Calculated properties

substrate-free GeO2 film (tetragonal rutile, P42/mnm) with (110) orientation and 4 layers of cations, 2×1 cell, with 1 × (O added as a peroxide) on each face per 36 Å² cell by r2SCAN+rVV10 (remark: not checked against measurements) → surface stress along the cell's 5.75 Å edge (positive if tensile) 2.37 N/m, surface stress perpendicular to the cell's 5.75 Å edge (positive if tensile) 2.96 N/m, magnitude of the shear surface stress along the cell's 5.75 Å edge 0.00 N/m